Simulation summary

Within DFT-r2SCAN, an O vacancy holding two H in amorphous InGaZnO4 (mean over sites) (remark: a learned potential made the glass; not checked against measurements) is found to have a reaction energy per H of filling the vacancy from H2 gas (negative if favourable) (charge 0 when empty and 0 when filled, Fermi level at the conduction band minimum) of 0.14 eV and a reaction energy per H of filling the vacancy from H2 gas (negative if favourable) (charge +2 when empty and 0 when filled, Fermi level at the conduction band minimum) of 0.24 eV.
a substitutional H on an O site in amorphous gallium zinc oxide (Ga/Zn = 1/2) (avg. over sites) was studied in DD-PBE0 (remark: a learned potential made the glass; not checked against measurements), where its reaction energy per H of filling the vacancy from H2 gas (negative if favourable) (charge 0 when empty and +1 when filled, Fermi level at the conduction band minimum) equals 0.39 eV and its reaction energy per H of filling the vacancy from H2 gas (negative if favourable) (charge +2 when empty and +1 when filled, Fermi level at the conduction band minimum) equals -1.66 eV.